DFT results

hafnium oxide (HfO2) (Pca21), (Zr_{Hf}–Ta_{Hf}) defect complex, charge 0, spin 1/2, about C1 symmetry, nucleus: O with 3 Hf at 2.12 to 2.24 Å and 1 Ta at 2.13 Å, 2.13 Å from the atom with the most spin | r²SCAN on HSE06 geometries (remark: the electron may be partly the host's own; in a test radical the isotropic part was over 25% off the all-electron value) | ¹⁷O hyperfine coupling (Axx + Ayy + Azz)/3 -2.98 MHz | ¹⁷O dipolar hyperfine coupling T (A∥ = a_iso + 2T) -4.32 MHz
baddeleyite (ZrO2), Mn_{Zr} defect, charge -2, spin 5/2, about C1 symmetry, nucleus: O with 3 Zr at 2.11 to 2.20 Å and 1 Mn at 2.23 Å, 2.23 Å from the atom with the most spin, mean of 2 alike | PBEsol on HSE06 geometries | ¹⁷O hyperfine coupling (Axx + Ayy + Azz)/3 -6.43 MHz | ¹⁷O dipolar hyperfine coupling T (A∥ = a_iso + 2T) -0.89 MHz | ¹⁷O quadrupole coupling constant -0.74 MHz | net unpaired spin inside the atomic Voronoi polyhedron 0.043 electrons
sapphire (Al2O3), (Mg_{Al}–C_{Al}) defect complex, charge +2, spin 1, about C1 symmetry, nucleus: O with 3 Al at 1.86 to 2.06 Å, 2.75 Å from the atom with the most spin | HSE06 | ¹⁷O hyperfine coupling (Axx + Ayy + Azz)/3 -25.0 MHz | ¹⁷O dipolar hyperfine coupling T (A∥ = a_iso + 2T) -58.7 MHz | ¹⁷O quadrupole coupling constant -12.2 MHz | EFG asymmetry (Vxx − Vyy)/Vzz 0.23 | net unpaired spin inside the atomic Voronoi polyhedron 0.752 electrons | s-projected spin magnetization within the atom's PAW sphere 0.012 electrons